CuPdMgSi (No. 216) by DFT-LDA => V/N 13.3 Å³/atom
NbVAu8 (Cmmm) by HSE06 hybrid DFT => V/N 17.3 Å³/atom